With LAK on r²SCAN geometries, we obtain for an O atom (bonded to 1 In and 2 Ga at 1.79 to 2.08 Å) in low-density a-InGaZnO₄ (ρ = 4.75 g/cm³) (defect-free, quenched sample 7) (remark: such values missed their lab check; a learned potential made the glass) a ¹⁷O quadrupole coupling C_Q (eQV_zz/h) of 4.10 MHz.
With LAK on r²SCAN geometries, we obtain for an O atom (bonded to 3 Ga at 1.86 to 2.00 Å) in a-Ga₂O₃ (defect-free, quenched sample 4) (remark: such values missed their lab check; a learned potential made the glass) a ¹⁷O quadrupole coupling C_Q (eQV_zz/h) of 4.86 MHz.
Calculations on an O atom (bonded to 3 Ga; 2.64 Å from the defect) at an O vacancy holding one H (charge +1; as H on metal; the missing O was bonded to 3 Ga; nearest metals Ga at 1.8 Å, Ga at 2.0 Å, Ga at 2.3 Å, Ga at 3.3 Å and Zn at 3.4 Å) in amorphous Ga-Zn oxide (Ga:Zn = 2:1) with HSE06 on r²SCAN geometries (remark: such values missed their lab check; a learned potential made the glass) yield a ¹⁷O quadrupole coupling C_Q (eQV_zz/h) of 6.38 MHz.
With HSE06 on r²SCAN geometries, we obtain for an O atom (bonded to 2 Ga and 2 Zn; 2.35 Å from the defect) at interstitial H (charge -1; as H on metal; nearest metals Ga at 1.7 Å, Ga at 1.8 Å, In at 2.7 Å, Zn at 3.0 Å and Ga at 3.3 Å) in amorphous In-Ga-Zn oxide (In:Ga:Zn = 2:1:2) (remark: such values missed their lab check; a learned potential made the glass; usually not the lowest form at this charge) a ¹⁷O quadrupole coupling C_Q (eQV_zz/h) of -1.63 MHz.
Calculations on an O atom (bonded to 1 In and 3 Zn; 3.99 Å from the defect) at an O vacancy holding one H (charge -1; as H on metal; the missing O was bonded to 3 In and 1 Zn; nearest metals In at 1.7 Å, Zn at 2.0 Å, Zn at 2.2 Å, Zn at 2.7 Å and Zn at 3.0 Å) in amorphous indium-zinc oxide (1:3 In:Zn) with HSE06 on r²SCAN geometries (remark: such values missed their lab check; a learned potential made the glass; it may ionize in a larger cell; metals trap two of the electrons, and in HSE06 such forms are almost never as stable as charge +1; the sign means little, as η is near 1) yield a ¹⁷O quadrupole coupling C_Q (eQV_zz/h) of -1.33 MHz.